Calculated properties

formula & symmetry & case & theory & result \\
\hline
Cd$_3$PbS$_4$ & I-42m & - & DFT (PBEsol) & direction-averaged optical dielectric constant 6.492; long-wavelength refractive index n$_∞$ averaged over polarisation directions 2.548 \\
Br$_5$Cs$_2$MoO & I4mm & +3% biaxial strain in the (001) plane & HSE06 hybrid DFT & unit-cell edge length a 7.969 Å; lattice constant c 10.60 Å; mass density 3.836 g cm⁻³; mean nearest-neighbour (NN) spacing 2.672 Å; shortest bond length from Cs to its first coordination sphere 3.876 Å; maximum first-shell Cs–neighbour separation r$_{max}$ 4.064 Å \\
half-Heusler BiErPt & - & on the lattice of ErPtSb & PBEsol+SOC & density of states N(E) averaged over approximately E$_F$ ± 0.2 eV 2.428 states/eV per atom; largest single-site spin moment (m$_{max}$) 2.476 μ_B; largest single-atom μ$_{orb}$ (magnitude) 3.288 μ_B \\
CsInSe$_2$ & I-4m2 & - & DFT-LDA & formation energy per atom -0.9 eV/atom \\